First-principles data

1. Ca₂Mg₃Pd₂ (C2/m, #12): r2SCAN real permittivity ε′ at 633 nm -12, imaginary part of the dielectric function at 633 nm 6.3
2. FrTl₂NbS₄ (I4̄2m, #121): r2SCAN+rVV10 enthalpy of formation -0.98 eV per atom
3. CrRh₄Zn₃ (P4/mmm, #123): r2SCAN ρ × λ (worst axis) 15.2 ×10⁻¹⁶ Ω m²
4. BaMgPt₂Sn (I4̄m2, #119): r2SCAN calculated SOC-corrected band gap 0.00 eV